1. Cs3LaBi2Se6 [C2/m]: r2SCAN shifted to the HSE06 gap + SOC RI (λ = 589 nm, ⊥ ab plane) 3.08, refractive index along the b axis at 589 nm 3.63, real part of the refractive index for E ∥ a at 589 nm 3.64
2. MoRu5Ga4 [P4/mmm]: r²SCAN heat of formation -0.28 eV/atom
3. tetragonal ZrRhIrSn [I-4m2]: r²SCAN mean imaginary part of the interband dielectric function from 800 to 2500 nm 27
4. rocksalt SnTe: r2SCAN+rVV10 D(EF) 0.002 per eV per atom
5. monoclinic Sr2Co(OH)6 [P21/c]: r2SCAN+U Néel temperature 1.4 K, T_ord (mean field) 2.7 K, Weiss constant θ -5.3 K
6. monoclinic Cs3YTh2Te6 [C2/m]: r2SCAN+rVV10 resistivity × MFP, worst axis 125 ×10⁻¹⁶ Ω m²
7. Fe2Pd6Ge [Fmmm]: r²SCAN avg. Bader vol. (Fe) 10.2 Å^3, avg. Bader vol. (Pd) 16.2 Å^3, avg. Bader vol. (Ge) 12.6 Å^3
8. monoclinic PoSeS [P21/m]: r2SCAN+rVV10 volume 27.8 Å3/atom
9. tetragonal BaAg2SnGe [P4/nmm]: r²SCAN optical dielectric constant (real part, 633 nm) -3.7, imaginary dielectric function ε2(633 nm) 7.8
10. orthorhombic WNi6Ir [Fmmm]: r²SCAN optical dielectric constant (real part, 633 nm) -9.0, imaginary dielectric function ε2(633 nm) 33
11. monoclinic K2Cu2PdCl6 [C2/m]: r²SCAN non-SOC r2SCAN band gap 0.68 eV
12. triclinic TlHIF7 [P-1]: r2SCAN shifted to the HSE06 gap refractive index in the long-wavelength limit 1.67, electronic contribution to the dielectric constant 2.78, refractive index n (λ = 589 nm) 1.69, Δn (long-wavelength limit) 0.088, birefringence at 589 nm 0.094, constringence 36
13. monoclinic La5Pd5Ag2 [C2/m]: r²SCAN imaginary part of the dielectric constant due to interband transitions at 3 eV 11, imaginary part of the dielectric constant due to interband transitions at 5 eV 6.6
14. tetragonal Ti5Bi4 [I4/m]: r²SCAN resistivity × MFP, worst axis 69.7 ×10⁻¹⁶ Ω m², spin polarization of the current -36 %
15. monoclinic CsCr(PO4)2 [C2/m]: r2SCAN+U magnetization 0.064 T, spin polarization at EF 100 %
16. trigonal Pd2Te3 [P-3m1]: HSE calculated band gap 0.00 eV
17. Ba6Ge2O [P21/c]: r2SCAN + SOC magnitude of the valence-band spin splitting 0.00 meV, linear-in-k valence-band spin-splitting parameter 0.00 eV Å, CB spin splitting 0.00 meV, spin-splitting strength α in the conduction band 0.00 eV Å
18. cubic Ca3PBr3 [I4132]: r2SCAN+rVV10 11 component of the elastic stiffness tensor in Voigt notation 66.4 GPa, 12 component of the elastic stiffness tensor in Voigt notation 9.7 GPa, 44 component of the elastic stiffness tensor in Voigt notation 15.4 GPa
19. rhombohedral Hf2Pd3Cu3 [R32]: r²SCAN avg. Bader vol. (Hf) 13.1 Å^3, avg. Bader vol. (Pd) 17.8 Å^3, avg. Bader vol. (Cu) 13.7 Å^3
20. orthorhombic Ba2InAl [Imm2]: r²SCAN volume 35.5 Å3/atom
21. CaPdGa [P-62m]: r²SCAN hyperbolic spectral bandwidth Δ(ħω) 0.00 eV, mean imaginary part of the interband dielectric function from 800 to 2500 nm 38
22. orthorhombic Zr2AuO [Cmcm]: r²SCAN D(EF) 0.53 per eV per atom
23. rhombohedral Y3ScAl8 [R3m]: r²SCAN imaginary part of the dielectric constant due to interband transitions at 3 eV 15, imaginary part of the dielectric constant due to interband transitions at 5 eV 7.7
24. La4YAg [P4/mmm]: r²SCAN local magnetic moment on Y -0.65 μ_B, local magnetic moment on Ag -0.03 μ_B